{"formula": "alpha-quartz O2Si", "case": "nearest-neighbor N_O–Cu_i pair, charge +2, spin 1, about C1 symmetry, nucleus: Si with 3 O at 1.57 to 1.64 Å and 1 N at 1.77 Å, 1.77 Å from the atom with the most spin, mean of 2 alike", "xc": "HSE06", "remark": "the isotropic part lacks core polarization", "isotropic ²⁹Si hyperfine parameter A_iso [MHz]": 16.0, "²⁹Si anisotropic HFCC A_aniso (A∥ = A_iso + 2A_aniso) [MHz]": -0.47}
{"formula": "Mo", "sg": "Im-3m", "case": "substitutional-interstitial Ti-C pair (Ti on the Mo site), 108-site cell, d_pair = 2.19 Å, 4 host neighbors in common, CN(C–Mo) = 5", "xc": "r²SCAN", "change in total relaxation volume on association of the two defects [Å3]": 0.2, "max. displacement of a matrix atom [Å]": 0.36, "Bader charge on Ti [e]": 1.28, "shortest Ti-Mo interatomic distance [Å]": 2.76, "Ti off-site displacement [Å]": 0.06, "Bader charge on C [e]": -1.54}
{"formula": "amorphous InGaZnO4 of low density (4.75 g/cm³)", "case": "In atom (bonded to 5 O; 2.65 Å from the defect) at interstitial H (charge -1; as a hydroxyl; nearest metals Ga at 2.4 Å, Zn at 2.6 Å, In at 2.6 Å, Ga at 3.0 Å and Ga at 3.1 Å)", "xc": "HSE06 on r2SCAN geometries", "remark": "such values missed their lab check, which had only other elements; a learned potential made the glass; metals trap two of the electrons, and in HSE06 such forms are almost never as stable as charge +1; includes a lasting rearrangement of the glass", "¹¹⁵In C_Q [MHz]": 231}
{"formula": "vitreous Al2O3", "case": "reaction Al-O + CH3OH → Al-OCH3 + H-O of one molecule with one Al-O bond, for one 2.08 Å Al–O bond chosen for its low-energy transition state, attacked Al coordinated by 5 O, leaving O by 3 Al, Al–O–Al angles 88° and 125° to that bond", "xc": "r2SCAN+rVV10", "remark": "a learned potential made the glass; the attacked bond doesn't fully break; a higher saddle may lie on the way", "calculated Eg(Γ) at the transition state [eV]": 4.46}
{"formula": "amorphous Si3N4 slab terminated by NH2 (4.3 nm⁻²) and NH (4.3 nm⁻²)", "case": "F atom (bonded to Si of the surface; F-surface Si 1.65 Å) of reacted XeF2 (split into Xe (with no bond to the surface) and 2 × F (on Si)), coverage = 0.86/nm2", "xc": "HSE06 ΔSCF on r2SCAN+rVV10 geometries", "remark": "not checked against measurements; one small patch, and a learned potential made the glass; the surface is metastable, as it has a lower form; other products may be lower", "F 1s binding energy minus that of F bonded to Xe in gaseous XeF2 [eV]": -2.18}
{"formula": "monoclinic HfO2", "sg": "P2_1/c", "case": "Te_O defect, most stable geometry for each charge state", "xc": "DD-r2SCAN", "remark": "not checked against measurements", "relaxation volume in charge state 0 [Å3]": 12.6, "formation energy sensitivity to equibiaxial tensile strain in the (001) plane for the defect with charge 0, ∂E_form/∂ε [meV/%]": -493, "strain derivative of the defect formation energy under uniaxial tension along [100], charge state 0 [meV/%]": -82}
{"formula": "amorphous In-Ga-Zn oxide (In:Ga:Zn = 1:2:1)", "case": "O atom (bonded to 2 In and 1 Ga; 2.40 Å from the defect) at an O vacancy (charge 0; the missing O was bonded to 3 Ga; nearest metals Ga at 1.6 Å, Ga at 1.8 Å, Ga at 2.4 Å, Zn at 2.7 Å and Ga at 3.5 Å)", "xc": "r²SCAN", "remark": "such values missed their lab check; a learned potential made the glass", "¹⁷O NMR quadrupolar coupling parameter C_Q [MHz]": 4.89, "η (EFG)": 0.77}
{"formula": "Ta(CH3)2Cl2* → Ta(CH3)Cl2* + CH3* on Al-terminated Al3Ta(110)", "xc": "r2SCAN+rVV10//rev-vdW-DF2", "remark": "this method puts whole depositions too far uphill", "reaction energy at infinite separation of the adsorbed species [eV]": 0.24}
{"formula": "gaseous W(CO)(NO)", "case": "name: carbonyl(nitrosyl)tungsten", "xc": "r2SCAN-D4//ωB97X-D3(BJ)", "remark": "not checked against measurements", "VIE [eV]": 7.55, "electron affinity at the fixed neutral geometry [eV]": 1.69, "adiabatic electron affinity (EA_a) [eV]": 1.77, "anion vertical detachment energy [eV]": 1.77}
{"formula": "HI* dissociation to H* and I* on Ru/Si-terminated RuSi(110) (CsCl structure)", "xc": "rev-vdW-DF2", "remark": "the saddle is mainly another motion than the bond's breaking", "dTS(I-H), breaking bond [Å]": 1.67, "transition-state imaginary-mode wavenumber with immobile slab atoms, sign dropped [1/cm]": 57, "q_ads(TS), net Bader charge [e]": 0.11, "change in forward activation energy on including zero-point energy [eV]": -0.02}
{"formula": "Si-doped rutile TiO2 (1 Si replacing Ti in 8 formula units)", "case": "(110)-oriented film under 0% epitaxial strain, C2/m symmetry, axes of the ideal rutile cell, a ≤ b", "xc": "r2SCAN+rVV10", "remark": "this method missed its lab check; for one orientation of the dopants; r2SCAN+rVV10 missed a lab check of how strain shifts anatase's soft mode; undoped rutile TiO2 comes out much too soft", "soft-mode frequency along the a axis [1/cm]": 171, "soft-mode frequency ωs in the b direction [1/cm]": 171, "ω_soft (E ∥ c) [1/cm]": 125, "a-axis soft-mode contribution normalized to the a-axis ionic dielectric constant": 0.24, "relative contribution of the soft mode to the lattice dielectric constant along b": 0.24, "ratio of the soft-mode dielectric strength to the ionic permittivity along c": 0.37}
{"formula": "Sb(NMe2)3 adsorbed on bare Cu(111)", "case": "associative (non-dissociative) adsorption at 1.14 nm⁻²", "xc": "vdW-DF2", "remark": "the same calculation in r2SCAN+rVV10 missed its lab check", "E_slab+ads − E_slab − E_ads,free [eV]": -0.90}
{"formula": "ordered Hf0.5Zr0.5O2", "sg": "P2_1", "case": "P_O defect, ordered alloy structure, 2a position with a local environment of 2 Zr, 1 Hf and 1 O, site–neighbour distances averaging 2.21 Å", "xc": "HSE06", "remark": "the host's gap may be too narrow; not checked against measurements", "E(3+/+) - E_VBM [eV]": 2.84, "E_CBM - E(3+/+) [eV]": 2.90, "E(+/-) - E_VBM [eV]": 3.32, "E_CBM - E(+/-) [eV]": 2.42}
{"formula": "amorphous Si44N62H26 (a model of SiN:H at 20 at.% H concentration)", "case": "reaction Si-H + H2O → Si-OH + H2 of one molecule with one Si-H bond, attack at Si bearing 1 H and 3 N, leaving H attached to 1 Si, at one 1.48 Å bond selected for a low-energy TS", "xc": "r2SCAN on r2SCAN+rVV10 geometries", "remark": "not checked against measurements; the glass is a bond-switching model", "encounter complex energy relative to the infinitely separated molecule and glass [eV]": -0.61}
{"formula": "H–Si(111) (one Si–H bond per top-layer atom)", "case": "O atom (in C2H5O2; bonded to C, and to Si of the surface) of reacted acetic acid (turned into C2H5O2 (with H from the slab, on Si)), coverage = 0.87/nm2", "xc": "r2SCAN+rVV10", "remark": "other products may be lower", "O–C bond length [Å]": 1.42, "r(O_ads–Si_surf) [Å]": 1.67, "vertical position with respect to the top non-H surface atom prior to adsorption [Å]": 1.7}
{"formula": "isolated neutral Tc–Ag atom pair", "case": "classical trajectories on the repulsive branch of the lowest potential curve found, at the stated c.m. energy", "xc": "scalar-relativistic LDA", "remark": "not checked against measurements", "σm at 100 eV [Å²]": 4.77, "σm at 300 eV [Å²]": 3.10, "σm at 1000 eV [Å²]": 1.81, "σm at 3000 eV [Å²]": 0.991}
{"formula": "Fe", "sg": "Im-3m", "case": "(110)[1-11] shear loading, all other σij = 0", "xc": "r²SCAN", "remark": "functionals differ widely for this metal", "Cauchy shear stress τ under 19.2% shear deformation [GPa]": 5.43, "Cauchy shear stress τ under 21% shear deformation [GPa]": 5.20}
{"formula": "AlH3(N(CH3)3)* → AlH2(N(CH3)3)* + H* on Ru(0001)", "xc": "harmonic transition-state theory on r2SCAN+rVV10//rev-vdW-DF2", "remark": "the same calculation in rev-vdW-DF2 missed its lab check on barriers; it probably has a faster way to split", "log₁₀ of the forward rate constant kf (s⁻¹) at 200 °C": 12.9, "log₁₀ of the forward rate constant kf (s⁻¹) at 300 °C": 13.0, "log₁₀ of the forward rate constant kf (s⁻¹) at 400 °C": 13.1, "common logarithm of the rate constant of the back reaction in s⁻¹ per site, at 300 °C and unit coverages": 12.8, "log10 of the reactive sticking coefficient at 300 °C": 0.0}
{"formula": "adsorbed AlH3(N(CH3)3) on RuAl(100) with Al termination", "xc": "detailed balance with unit sticking on optB88-vdW//rev-vdW-DF2", "remark": "the same calculation in rev-vdW-DF2 missed its lab check on binding energies", "log10 k_des (s⁻¹) at 200 °C": -3.0, "log10 k_des (s⁻¹) at 300 °C": 0.7, "log10 k_des (s⁻¹) at 400 °C": 3.2}
{"formula": "gaseous triisopropylgallium (Ga(iPr)3)", "case": "C atom (bonded to 3 H and C; one of 6 alike), isolated gas-phase molecule", "xc": "HSE06 ΔSCF on r2SCAN+rVV10 geometries", "remark": "its lab check passed, but lacked some of these elements", "carbon 1s ionisation energy referred to the vacuum level and calibrated against one measured line [eV]": 290.17, "ΔBE(C 1s) vs. gas-phase CH4 (reference C bonded to 4 H) [eV]": -0.67}
{"formula": "tetragonal (P42/nmc) ZrO2 with Y on 6.25% of the cation sites and compensating vacancies on 1.56% of the O sites", "case": "clamped to the polar phase's (001) plane at -2% biaxial strain, in its own lowest orientation, one quasi-random Zr30Y2O63 cell", "xc": "r2SCAN+rVV10", "remark": "this method missed its lab check", "one third of the trace of the static dielectric tensor at fixed strain": 34.5, "static εzz at fixed strain, z along the film normal and the fourfold axis normal to z": 43.3, "lowest principal static dielectric constant at constant strain": 20.8, "middle principal static relative permittivity at fixed strain": 38.4, "highest principal static k value at fixed strain": 44.2}
{"formula": "elementary step CH3N(C)CH2* + * → CH3N(C)CH* + H* on W(110)", "xc": "harmonic transition-state theory on optB88-vdW//rev-vdW-DF2", "remark": "the same calculation in rev-vdW-DF2 missed its lab check on barriers", "log₁₀ of the forward rate constant kf (s⁻¹) at 200 °C": 8.3, "log₁₀ of the forward rate constant kf (s⁻¹) at 300 °C": 9.1, "log₁₀ of the forward rate constant kf (s⁻¹) at 400 °C": 9.8, "common logarithm of the rate constant of the back reaction in s⁻¹ per site, at 300 °C and unit coverages": 4.9}
{"formula": "β-Ga2O3", "sg": "C2/m", "case": "interstitial Ni", "xc": "HSE06", "remark": "a lower state may be missing; less sure for a partly filled d or f shell; a charge may not be stable; the carriers may be the host's own; the host's gap may be too narrow; this method missed its lab check", "E(4+/3+) - E_VBM [eV]": 0.33, "E_CBM - E(4+/3+) [eV]": 3.90}
{"formula": "rutile SnO2", "sg": "P42/mnm", "case": "Ga on Sn's site next to interstitial H, in its lowest form at each charge", "xc": "DD-r2SCAN", "remark": "the supercell may bias an open shell's anisotropy; not checked against measurements", "rate of change of the formation energy with equibiaxial tensile strain in (001), charge +1, Fermi level at the top of the valence band [meV/%]": -6, "lowest slope of formation energy vs. tensile strain among defect orientations, uniaxial stress along [100], charge +1, Fermi level at the valence band maximum [meV/%]": -23, "formation energy change per unit tensile strain under [100] uniaxial stress, highest value over orientations, q = +1, EF at the valence band maximum [meV/%]": 21}
{"formula": "bare C54-TiSi2(001)", "case": "reaction Mo(cht)(CO)3 → C10H7MoO3* + H* (by C-H scission; Mo(cht)(CO)3 = tricarbonyl(cycloheptatriene)molybdenum), 1.57 nm² cell, gas at 10 Pa", "xc": "transition-state theory on rev-vdW-DF2//r2SCAN+rVV10", "remark": "this method missed its lab check on sticking probabilities; a lower path may exist; a lower, reacted state exists; other bonds change too; the slab has a lower form", "lg(k_rev/s⁻¹), T = 250 °C": 10.2, "log10 of the reaction probability at 250 °C": 0.0}
{"formula": "H elimination from adsorbed cyclo[CH2CH2CH2CH2CH] to adsorbed cyclo[CH2CH2CH2CHCH] plus adsorbed H on the Si-terminated CoSi2(111) surface", "xc": "harmonic transition-state theory on optB88-vdW//rev-vdW-DF2", "remark": "the same calculation in rev-vdW-DF2 missed its lab check on barriers", "log₁₀ of the forward rate constant kf (s⁻¹) at 200 °C": 2.3, "log₁₀ of the forward rate constant kf (s⁻¹) at 300 °C": 4.2, "log₁₀ of the forward rate constant kf (s⁻¹) at 400 °C": 5.5, "common logarithm of the rate constant of the back reaction in s⁻¹ per site, at 300 °C and unit coverages": 8.3}
{"formula": "SiH2 adsorbed on Ni/Si-terminated NiSi(010) (axes b < a < c)", "xc": "RPBE//rev-vdW-DF2", "remark": "the same calculation in rev-vdW-DF2 missed its lab check", "formation energy w.r.t. SiH4(g) + H2(g) [eV]": -0.73}
{"formula": "S⁻ + IrS2⁺ (rearranged) ion-pair channel of gas-phase IrS3 under electron impact", "xc": "CCSD(T)//ωB97X-D3(BJ)", "remark": "not checked against measurements; some of this molecule's thresholds have a large triples correction; a ground state's spin is unsure", "0 K thermochemical limit for the reaction [eV]": 10.72}